Calculated properties

Compound	Space group	System	Functional	Remark	Calculated electronic band gap [eV]	measured
InAl2Sb3	P1	+3% uniaxial strain along [001]	r2SCAN0	-	2.2	-
gold iodide (AuI)	P4_2/ncm, no. 138	-	LDA (VWN)	-	1.2	-
tantalum oxide (Ta2O5)	Cmmm, no. 65	-1% uniaxial deformation along [010]	PBE0+D3(BJ)	-	4.3	unstrained Ta2O5 (phase not stated): band gap = 3.9 eV
ordered Ba1.5Sr0.5TiO4	Amm2, no. 38	-	r²SCAN	-	2.3	-
Sn2Zr2SSe7	P3m1	on the lattice of Sn2Pt2SSe7	HSEsol	doubtful: the step to a band edge, which was taken from another method's bands, may not hold here	0.5	-
yttrium gallium aluminum nitride (YGaAl2N4)	P3m1, no. 156	-	GW (G₀W₀@PBE)	-	2.8	-
tin germanide (Sn4Ge3)	C2/m, no. 12	at p = 8 GPa	RPBE+SOC	-	0.0	-
rutile SnO2	P42/mnm	+1.5% uniaxial strain along [001]	LDA	-	1.0	unstrained SnO2 (P42/mnm): band gap = 3.5 eV (approximate)
AgHF2	R-3m, no. 166	at p = 8 GPa	GW (G₀W₀@PBE)	-	3.4	-
ordered Ba0.5Ca0.5CO3	R-3m, no. 166	-	PBEsol+D3(BJ)	-	4.3	-
W2MoS3Se3	-	2D slab	LDA (VWN)	-	1.7	-
ordered W0.75Mo0.25Ge0.25Si1.75	Amm2, no. 38	+3% (010) biaxial strain	PBEsol	-	0.0	-
alpha-GeTe	-	-	HSE06	-	0.6	optical gap = 0.5 eV
calcium bismuth tin oxide (CaBi2SnO6)	R-3, no. 148	-	HSE06@PBE	-	4.0	-
ordered SnS1.5Se0.5	P2_1/m, no. 11	-	LDA	-	0.7	-
beta-Si3N4	P63/m	+3.6% uniaxial strain along [1-100]	PBE	-	4.3	unstrained Si3N4 (amorphous): band gap = 5.0 eV (298 K)